Calculations on Ta2Si (space group I4/mcm) with PBEsol yield an average DOS within approximately ±0.4 eV of the Fermi level of 0.595 states/eV per atom.

Calculations on LaYNiCu (space group Amm2) with PBEsol yield a volume of 21.4 Å³/atom.